LC-ωPBE predicts that a Si dangling bond (backed by three Si) near the interface of HfO2 on Si(001) (0.7 Å into the Si from interface 2, the lower (001) face of Si against HfO2, total charge 0, reaction: Si• + HF → Si-F + H) (remark: one path at one site in one model; not checked against measurements) has a reaction energy from separated reactants to separated products of -0.36 eV.
r2SCAN+rVV10 predicts that a silicon dangling bond back-bonded to three nitrogen atoms near the interface of Si3N4 on polar GaN faces (1.0 Å into the amorphous Si3N4 from interface 2, the N face, (000-1), of GaN against Si3N4, total charge 0, reaction: Si• + HF → Si-F + H) (remark: one path at one site in one model; not checked against measurements) has a reaction energy from separated reactants to separated products of -0.87 eV.